At the WC level, sodium barium lanthanum bromide (NaBaLaBr<sub>6</sub>) [P3] shows an E<sub>form</sub> of -2.14 eV atom⁻¹.